[r2SCAN on r2SCAN+rVV10 geometries] bare (111)-oriented rhodium surface, surface Rh atom (bonded to 9 Rh, and to Cl of the adsorbate; 0.1 Å above the adsorbate-free surface's top heavy atom) beside intact adsorbed SiMe3Cl, coverage 1.01 per nm² (remark: at best metastable, as a reacted form is lower): initial-state Bader charge of Rh (no core hole) = 0.04 e, q_Bader(Rh) with the core hole (hole charge included) = -0.07 e